DFT results

* BaLa2In2O7 (space group P4_2/mnm), F_O, 8j site at (0.31, 0.31, 0.29): hybrid DFT (HSE06) (+/-) transition level above the valence band 3.45 eV, (+/-) transition level below the conduction band 0.63 eV
* SrCuScSe3 (space group P2_1/m), Mg_Cu: r2SCAN with HSE06 band edges (+/0) donor level above the valence band 1.27 eV, (+/0) donor level below the conduction band 0.03 eV
* ferroelectric orthorhombic ZrO2, Gd_Zr: DD-RSH-CAM (remark: 4f levels left out) (+/-) transition level above the valence band 1.50 eV, (+/-) transition level below the conduction band 4.95 eV
* MgInAlTe4 (space group I-4), Li_Mg: r2SCAN+rVV10 with HSE06 band edges (remark: further charges may be stable) (0/-) acceptor level above the valence band 0.35 eV, (0/-) acceptor level below the conduction band 1.83 eV
* LaHPo (space group P-6m2), Ca_La: r2SCAN with HSE06 band edges (remark: further charges may be stable) (+/-) transition level above the valence band 0.94 eV, (+/-) transition level below the conduction band 1.30 eV
* alpha-Si3N4 (space group P31c), Ta_i: DD-RSH-CAM (remark: further charges may be stable) (+/-) transition level above the valence band 5.46 eV, (+/-) transition level below the conduction band 1.83 eV, (-/3-) transition level above the valence band 6.34 eV, (-/3-) transition level below the conduction band 0.95 eV
* orthorhombic Ca2Si, H_i: r2SCAN with HSE06 band edges (+/-) transition level above the valence band 0.29 eV, (+/-) transition level below the conduction band 0.42 eV
* CdGeAsP (space group Cc), O_P: hybrid DFT (HSE06) (remark: further charges may be stable) (+/-) transition level above the valence band 0.64 eV, (+/-) transition level below the conduction band 0.39 eV
* CaYCuTeSe2 (space group Cmcm), Se vacancy: r2SCAN+rVV10 with HSE06 band edges (remark: further charges may be stable) (2+/+) double donor level above the valence band 0.43 eV, (2+/+) double donor level below the conduction band 1.04 eV, (+/0) donor level above the valence band 0.55 eV, (+/0) donor level below the conduction band 0.91 eV
* Mg3Nb2O8 (space group Cmce), Nb_Mg, on the 4a site, fractional coordinates 0, 0, 0: hybrid DFT (HSE06) (0/-) acceptor level above the valence band 5.08 eV, (0/-) acceptor level below the conduction band 1.03 eV, (-/2-) double acceptor level above the valence band 5.26 eV, (-/2-) double acceptor level below the conduction band 0.85 eV, (2-/3-) triple acceptor level above the valence band 5.72 eV, (2-/3-) triple acceptor level below the conduction band 0.39 eV
* HfZrO4 (space group Pc), nearest-neighbor Ta_Hf–Sr_Hf pair, ordered alloy: hybrid DFT (HSE06) (remark: the host may rearrange around Sr_Hf–Ta_Hf(+1)) (+/-) transition level above the valence band 1.08 eV, (+/-) transition level below the conduction band 4.50 eV
* 3C-SiC (space group F-43m), W on C's site: r2SCAN with HSE06 band edges (remark: further charges may be stable) (2+/+) double donor level above the valence band 1.23 eV, (2+/+) double donor level below the conduction band 1.00 eV
* 2H-MoS2, Ni_Mo: hybrid DFT (HSE06) (remark: The perfect crystal gains by a distortion that a defect or a carrier set off in another calculation, so it is probably unstable at 0 K, and these numbers are for the undistorted form) (0/-) acceptor level above the valence band 0.53 eV, (0/-) acceptor level below the conduction band 0.82 eV
* Zr2Pt2GaSb (space group I-42d), Ge_Sb: r2SCAN with HSE06 band edges (0/-) acceptor level above the valence band 0.04 eV, (0/-) acceptor level below the conduction band 1.36 eV
* TiSnO4 (space group Cm), Sn vacancy, site 2a at 0.68 0 0.65: hybrid DFT (HSE06) (+/0) donor level above the valence band 1.31 eV, (+/0) donor level below the conduction band 2.36 eV, (0/-) acceptor level above the valence band 1.31 eV, (0/-) acceptor level below the conduction band 2.36 eV
* Ruddlesden-Popper Sr2TiO4, Al_Ti: hybrid DFT (HSE06) (remark: further charges may be stable) (+/0) donor level above the valence band 0.24 eV, (+/0) donor level below the conduction band 3.28 eV, (0/-) acceptor level above the valence band 0.57 eV, (0/-) acceptor level below the conduction band 2.95 eV
* zircon-type LuVO4 (space group I41/amd), interstitial H: DD-RSH-CAM (+/0) donor level above the valence band 3.38 eV, (+/0) donor level below the conduction band 2.61 eV
* Sc11Nb3O24 (space group P1), O vacancy, site 1a at 0.31 0.76 0.12: hybrid DFT (HSE06) (remark: further charges may be stable) (2+/+) double donor level above the valence band 3.62 eV, (2+/+) double donor level below the conduction band 0.91 eV, (+/0) donor level above the valence band 4.14 eV, (+/0) donor level below the conduction band 0.38 eV
* Tb2Ti2O5S2 (space group I4/mmm), Al_Ti: hybrid DFT (HSE06) (remark: 4f levels left out) (0/-) acceptor level above the valence band 0.00 eV, (0/-) acceptor level below the conduction band 1.89 eV
* HfSiO4 (space group I41/amd), F on O's site next to Ti on Hf's site: hybrid DFT (HSE06) (remark: some electrons of F_O–Ti_Hf(-4) may be the host's own) (3-/4-) transition level above the valence band 7.14 eV, (3-/4-) transition level below the conduction band 0.10 eV
* paratellurite (TeO2), Te_i: hybrid DFT (HSE06) (remark: From another starting structure this defect rearranged the whole cell, so a lower form exists, its energies are upper limits, and its levels may be wrong) (4+/2+) transition level above the valence band 1.75 eV, (4+/2+) transition level below the conduction band 2.40 eV, (2+/0) transition level above the valence band 2.77 eV, (2+/0) transition level below the conduction band 1.38 eV, (0/2-) transition level above the valence band 3.26 eV, (0/2-) transition level below the conduction band 0.90 eV
* AlN (space group F-43m), O on N's site: DD-RSH-CAM (+/0) donor level above the valence band 5.49 eV, (+/0) donor level below the conduction band 0.08 eV
* BiSnSbO6 (space group P-31c), N_O: hybrid DFT (HSE06) (remark: further charges may be stable) (3+/0) transition level above the valence band 0.20 eV, (3+/0) transition level below the conduction band 3.24 eV, (0/-) acceptor level above the valence band 1.18 eV, (0/-) acceptor level below the conduction band 2.26 eV
* AcCl3 (space group P6_3/m), Va_Cl: hybrid DFT (HSE06) (+/0) donor level above the valence band 4.90 eV, (+/0) donor level below the conduction band 1.47 eV, (0/-) acceptor level above the valence band 5.77 eV, (0/-) acceptor level below the conduction band 0.60 eV
* Si2SeS3 (space group Cm), Se_S, on the 2a site, fractional coordinates 0.62, 0, 0.32: DD-RSH-CAM (+/0) donor level above the valence band 0.28 eV, (+/0) donor level below the conduction band 4.17 eV
* In6TeO12 (space group R-3), Cl on O's site, site 18f at 0.02 0.22 0.4: hybrid DFT (HSE06) (+/0) donor level above the valence band 2.86 eV, (+/0) donor level below the conduction band 0.01 eV
* MgZnSeS (space group P3m1), H_i: hybrid DFT (HSE06) (+/-) transition level above the valence band 1.99 eV, (+/-) transition level below the conduction band 0.86 eV
* Au3SbS3 (space group R3c), P_S: hybrid DFT (HSE06) (+/0) donor level above the valence band 0.30 eV, (+/0) donor level below the conduction band 1.71 eV, (0/-) acceptor level above the valence band 0.97 eV, (0/-) acceptor level below the conduction band 1.04 eV
* wolframite-type ScTaO4 (space group P2/c), Ta_i: r2SCAN with HSE06 band edges (2+/+) double donor level above the valence band 3.96 eV, (2+/+) double donor level below the conduction band 1.85 eV, (+/0) donor level above the valence band 4.48 eV, (+/0) donor level below the conduction band 1.32 eV, (0/-) acceptor level above the valence band 4.69 eV, (0/-) acceptor level below the conduction band 1.11 eV
* C (space group Fd-3m), nearest-neighbor O_C–N_C pair: hybrid DFT (HSE06) (+/0) donor level above the valence band 2.42 eV, (+/0) donor level below the conduction band 2.88 eV, (0/-) acceptor level above the valence band 4.32 eV, (0/-) acceptor level below the conduction band 0.98 eV
* Sr2CaO3 (space group P-3m1), Fe_Ca: r2SCAN with HSE06 band edges (0/-) acceptor level above the valence band 4.21 eV, (0/-) acceptor level below the conduction band 0.66 eV
* CaSnO3 (space group R-3), Sn_Ca: DD-RSH-CAM (remark: further charges may be stable) (2+/0) transition level above the valence band 4.43 eV, (2+/0) transition level below the conduction band 1.89 eV